First-principles data

optB88-vdW//r²SCAN+rVV10 predicts that the reaction Ru(tmm)(CO)3 → C7H5O3Ru* + H* (by C-H scission; Ru(tmm)(CO)3 = tricarbonyl(trimethylenemethane)ruthenium) at a full inhibitor layer of acetic acid (bound by AcOH → C2H3O* + O* + ½ H2; 3.9 per nm²), less one molecule per cell, on pristine Mo(110) (1.54 nm² periodic slab model) (remark: not checked against measurements; no path to this product was searched) has a ΔE, separated reactants → adsorbed products of -0.43 eV.
rev-vdW-DF2//r²SCAN+rVV10 gives the reaction C2H5S* + H2O → EtSH + OH* at a full inhibitor layer of ethanethiol (bound by EtSH → C2H5S* + ½ H2; 6.3 per nm²) on pristine Ru(0001) (1.57 nm² periodic slab model) (remark: r2SCAN+rVV10 missed its lab check on layers' densities and losses) a ΔE, separated reactants → adsorbed products of 0.81 eV, a reaction energy between isolated reactants and isolated products of 1.06 eV and a desorption energy E_des of the gas-phase product of 0.25 eV.
ωB97M-V//r²SCAN+rVV10 predicts that the reaction Ru(PhEt)(Et-chd·H)* + H2 → RuH(PhEt)* + Et-chd·H2 on methylated amorphous SiO2 (a model of SiOCH), with 2.8 Si-CH3 and 1.4 OH per nm², carrying the product of O-H* + Ru(PhEt)(Et-chd) → O-Ru(PhEt)(Et-chd·H)* (1.45 nm² periodic slab model) (remark: not checked against measurements; one patch of a glass that a learned potential made; the slab may have a lower form) has a ΔE, separated reactants → adsorbed products of -1.16 eV, a reaction energy between isolated reactants and isolated products of 0.16 eV and a desorption energy E_des of the gas-phase product of 1.32 eV.
RPBE//rev-vdW-DF2 predicts that the reaction Co(tmeda)(C2H4)Cl* → Co(tmeda)Cl* + C2H4* on Al/Co-terminated CoAl(110) (tmeda: tetramethylethylenediamine) (remark: this method puts whole depositions too far uphill; a pose with a barely broken bond is lower) has a reaction energy E_rxn, non-interacting separate adsorbates of -0.82 eV.